Simulation summary

## Al5 As5 In1 P1 (space group No. 156), Sn incorporated on the In sublattice, 1-in-4 replacement
hybrid DFT (HSE06) results
theoretical gap between filled and empty levels: 0.000 eV

## Pd1 Pt1 Se2 Te2 (space group No. 7), neutral Te-on-Se antisite defect (next to 1 Pd, 2 Pt and 1 Te), periodic cell with 24 atoms
hybrid DFT (HSE06) results
theoretical gap between filled and empty levels: 0.000 eV

## Pb₄Sn₃Te₇ (lead tin telluride) (space group No. 2), neutral Te vacancy (next to 2 Pb and 4 Sn), periodic cell with 28 atoms
DFT (r2SCAN) results
theoretical gap between filled and empty levels: 0.088 eV

## ordered Hg₀.₂₅Zn₀.₇₅S₀.₇₅Te₀.₂₅ (space group No. 160)
OFR2 results
theoretical gap between filled and empty levels: 0.000 eV

## Cs₄FeO₃ (cesium iron oxide) (space group No. 2), neutral O self-interstitial, periodic cell with 32 atoms
evGW0@r2SCAN results
theoretical gap between filled and empty levels: 1.568 eV

## CrOF3 (space group P41)
BEEF-vdW results
theoretical gap between filled and empty levels: 1.206 eV

## Hf4SSe3Te4 (space group Pm)
DFT (LDA) results
theoretical gap between filled and empty levels: 0.000 eV

## As1 Br1 Cd3 Cl2 (space group No. 6), neutral Cl vacancy (2-fold site), periodic cell with 28 atoms
HISS results
theoretical gap between filled and empty levels: 1.065 eV
net spin moment of the cell: 1 μB
largest spin moment on one atom: 0.144 μB

## KCuS (potassium copper sulfide) (space group No. 194), neutral Cu self-interstitial, periodic cell with 24 atoms
HISS results
theoretical gap between filled and empty levels: 1.097 eV
net spin moment of the cell: 1 μB
largest spin moment on one atom: 0.130 μB

## chalcopyrite copper thiogallate, Sn incorporated on the Ga sublattice, 1-in-8 replacement
AM05 results
theoretical gap between filled and empty levels: 0.000 eV

## Li₂MgMnF₆ (lithium magnesium manganese fluoride) (space group No. 146), neutral Mg vacancy, periodic cell with 40 atoms
DD-RSH-CAM results
theoretical gap between filled and empty levels: 4.014 eV
net spin moment of the cell: 18 μB
largest spin moment on one atom: 4.528 μB

## TaTe4 (space group C2/c), Mn substituting for Ta, 1 in 6
DFT (LDA) results
remark: doubtful: the moment doesn't fit the electron count, so bands are partly filled on this k-mesh
theoretical gap between filled and empty levels: 0.000 eV

## Sr₂VN₃ (strontium vanadium nitride) (space group No. 15), Ti incorporated on the vanadium sublattice, 1-in-4 replacement
DD-RSH-CAM results
theoretical gap between filled and empty levels: 0.000 eV
net spin moment of the cell: 1 μB
largest spin moment on one atom: 0.258 μB

## In7As5Sb2 (space group I-4m2), neutral In vacancy (site 3 of 4), 28-atom cell
r2SCAN+rVV10 results
theoretical gap between filled and empty levels: 0.000 eV

## Cl1 O4 Y3 (space group No. 63), N incorporated on the O sublattice (site 1 of 3), 1-in-16 replacement
r2SCAN+D3(BJ) results
theoretical gap between filled and empty levels: 1.462 eV

## As2 In6 N1 P3 (space group No. 6)
SCAN+rVV10 results
theoretical gap between filled and empty levels: 0.000 eV

## Al3 As1 P1 Sb1 (space group No. 156), neutral As vacancy (site 2 of 2), periodic cell with 48 atoms
DFT (LDA) results
theoretical gap between filled and empty levels: 0.000 eV

## In₂AlAs₃ (indium aluminum arsenide) (space group No. 6), Fe incorporated on the Al sublattice (site 1 of 2), 1-in-4 replacement
DFT (r2SCAN) results
theoretical gap between filled and empty levels: 0.137 eV

## antiperovskite Ca3SnO (space group Pm-3m), Lu substituting for Ca, 1 in 21
r2SCAN+D3(BJ)+SOC results
theoretical gap between filled and empty levels: 0.000 eV

## ordered In₀.₅Al₀.₅As₀.₅Sb₀.₅ (space group No. 31), neutral In vacancy, periodic cell with 32 atoms
hybrid DFT (HSE06) results
theoretical gap between filled and empty levels: 0.000 eV

## K-Tl compound KTl (space group No. 64), neutral Tl vacancy (10-fold site), periodic cell with 24 atoms
hybrid DFT (HSE06) results
theoretical gap between filled and empty levels: 0.000 eV

## ilmenite CdSnO3 (space group R-3), Er substituting for Cd, 1 in 8
hybrid DFT (HSE06) results
theoretical gap between filled and empty levels: 0.000 eV

## Hf2 S4 Se2 Zr1 (space group No. 164), neutral Se vacancy, periodic cell with 36 atoms
r2SCAN+D3(BJ) results
remark: doubtful: the moment doesn't fit the electron count, so bands are partly filled on this k-mesh
theoretical gap between filled and empty levels: 0.000 eV

## RbO4Br (space group Pnma), neutral H interstitial, 48-atom cell
rev-vdW-DF2 results
theoretical gap between filled and empty levels: 0.972 eV